Y2O2Te [I4/mmm], -1.6% biaxial strain in the (110) plane by GGA-PBEsol (remark: doubtful) -> c-axis phonon thermal conductivity κph at T = 300 K 3.377 W m-1 K-1